## O dangling bond, one Ge back-bond, near the GeO2/Ge(110) interface, 1.6 Å into the amorphous GeO2 from interface 1, Fermi level at the VBM of Ge, against H2 molecules
hybrid DFT (HSE06) results
remark: one site in one model; the defect moves or rebonds away from this site; a nearby site is lower; a lower state of another sort isn't counted; not checked against measurements
formation energy from the H-passivated site (charge +1): 2.16 eV